DFT results

Compound; System; Theory; Remark; log10 of the probability of reaction per impinging gas molecule at 300 °C, provided the layer does not block it
CH3OH* → CH3O* + H* on Mo(110) already carrying 10.7 × 10¹⁴ F adatoms/cm²; 1.12 nm² surface supercell; harmonic transition-state theory on RPBE//rev-vdW-DF2; "the layer has a lower arrangement that the search missed; the barrier may be too high, as the path starts above the reactants' lowest state; counts from the reactant's rearranged layer; the top may be too high, as its layer is in a higher form than the reactant's; any barrier to entering the layer is left out"; -11.0
dissociation of adsorbed HCHO into adsorbed CH2 and O on Ru(0001) at an EtCp precoverage of 1.9 nm⁻²; 1.59 nm² surface supercell; harmonic transition-state theory on RPBE//rev-vdW-DF2; any barrier to entering the layer is left out; -11.0
HCl* dissociation into Cl* and H* on CO-covered Rh(111) (CO coverage 7.9 nm⁻²); 1.01 nm² surface supercell; harmonic transition-state theory on RPBE//rev-vdW-DF2; any barrier to entering the layer is left out; -8.6